Calculated properties

In experiments on GeS (Pnma), the formation enthalpy is -17 kcal/mol (298 K). Calculations on orthorhombic GeS (Pca21, No. 29) with r²SCAN+D4 yield an E_f of -0.2 eV/atom.

With r2SCAN meta-GGA, we obtain for trigonal Zr4Hg2PbN3 (P-3m1, No. 164) an E_f of -1.2 eV/atom.

Calculations on tetragonal TiGeTe (P4/nmm, No. 129) with r2SCAN meta-GGA yield an E_f of -0.6 eV/atom.

Calculations on SrCu (P63/mmc) with GGA-PBE yield an E_f of -0.1 eV/atom.

Calculations on trigonal Au2CoO2 (P-3m1, No. 164) with r2SCAN meta-GGA yield an E_f of -0.7 eV/atom.

Calculations on orthorhombic ThBrF3 (Pnma, No. 62) with r²SCAN+rVV10 yield an E_f of -3.8 eV/atom.

With r2SCAN meta-GGA, we obtain for trigonal Nb2LiCS2 (P-3m1, No. 164) an E_f of -1.2 eV/atom.

With r2SCAN meta-GGA, we obtain for tetragonal CO2 (I-42d, No. 122) an E_f of -1.0 eV/atom.

Calculations on orthorhombic NdTe2Se (Cmcm, No. 63) with rev-vdW-DF2 yield an E_f of -1.2 eV/atom.

With GGA-PBEsol, we obtain for cubic TiSr2GeO6 (Fm-3m, No. 225) an E_f of -2.8 eV/atom.

Calculations on orthorhombic Ga2SrSe4 (Cccm, No. 66) with HSE06+D3 yield an E_f of -1.2 eV/atom.

Calculations on tetragonal Rh4Ti6La (P4/nmm, No. 129) with r2SCAN meta-GGA yield an E_f of -0.6 eV/atom.

With r²SCAN+rVV10, we obtain for rock-salt YSe (Fm-3m) an E_f of -2.0 eV/atom.

With GGA-PBE, we obtain for OsB (P63/mmc) an E_f of 0.1 eV/atom.

Calculations on orthorhombic IrOs2Re2 (Cmcm, No. 63) with r2SCAN meta-GGA yield an E_f of -0.2 eV/atom.

With r2SCAN meta-GGA, we obtain for monoclinic RhGaCl6 (C2/c, No. 15) an E_f of -1.1 eV/atom.

Calculations on triclinic Cd2Rb6Cs4O7 (P-1, No. 2) with r2SCAN meta-GGA yield an E_f of -1.2 eV/atom.

With r²SCAN+rVV10, we obtain for triclinic PdSb2F14 (P-1, No. 2) an E_f of -2.1 eV/atom.

With r²SCAN+rVV10, we obtain for AcI2 (P-3m1) an E_f of -1.5 eV/atom.

With r2SCAN meta-GGA, we obtain for tetragonal CaSiAs2 (I-42d, No. 122) an E_f of -0.7 eV/atom.

With r2SCAN meta-GGA, we obtain for monoclinic Nb2Zr2Ca3N8 (C2, No. 5) an E_f of -1.5 eV/atom.

Calculations on monoclinic In4Si3O8 (C2, No. 5) with r2SCAN meta-GGA yield an E_f of -2.1 eV/atom.

With r2SCAN meta-GGA, we obtain for tetragonal RbBr2F (P4/nmm, No. 129) an E_f of -1.4 eV/atom.

Calculations on hexagonal Be2Pt3La (P6/mmm, No. 191) with GGA-PBE yield an E_f of -1.0 eV/atom.